Computed values

According to DD-PBE0 on HSE06 geometries, a Zr substitutional on Si adjacent to a N substitutional on O in low quartz (SiO$_{2}$) (charge +2, spin 1/2, about C1 symmetry, nucleus: Si with 3 O at 1.58 to 1.69 Å and 1 N at 1.79 Å, 1.79 Å from the atom with the most spin) (remark: the isotropic part lacks core polarization) has an isotropic hyperfine interaction with the ²⁹Si nucleus of 19.1 MHz and an axial spin-dipolar term b of the ²⁹Si A-tensor (A∥ = a$_{iso}$ + 2b) of -1.60 MHz.
At the r2SCAN on HSE06 geometries level, an interstitial F atom adjacent to a Cl substitutional on C in 4H-SiC (4H polytype, charge -1, spin 1/2, on the hexagonal site of C, about C1 symmetry, nucleus: Si with 4 C at 1.85 to 1.88 Å, 2.65 Å from the atom with the most spin) (remark: the isotropic part lacks core polarization) shows an isotropic hyperfine interaction with the ²⁹Si nucleus of -39.9 MHz and an axial spin-dipolar term b of the ²⁹Si A-tensor (A∥ = a$_{iso}$ + 2b) of -1.26 MHz.
According to r2SCAN on HSE06 geometries, substitutional S adjacent to substitutional N in diamond cubic Si (Fd$\bar{3}$m) (charge 0, spin 1/2, about C3v symmetry, nucleus: Si with 4 Si at 2.35 to 2.41 Å, 5.92 Å from the atom with the most spin, mean of 6 alike) (remark: the cell is far too small for this state; sensitive to the k-mesh; rough, as it's sensitive to the k-mesh; the isotropic part lacks core polarization) has an isotropic hyperfine interaction with the ²⁹Si nucleus of -13.5 MHz and an axial spin-dipolar term b of the ²⁹Si A-tensor (A∥ = a$_{iso}$ + 2b) of -0.56 MHz.
At the HSE06 level, a Ti substitutional on Hf adjacent to a F substitutional on O in zircon-type HfSiO$_{4}$ (charge -1, spin 1, about Cs symmetry, nucleus: Si with 4 O at 1.61 to 1.64 Å, 3.61 Å from the atom with the most spin) (remark: the isotropic part lacks core polarization) shows an isotropic hyperfine interaction with the ²⁹Si nucleus of -2.27 MHz and an axial spin-dipolar term b of the ²⁹Si A-tensor (A∥ = a$_{iso}$ + 2b) of -0.31 MHz.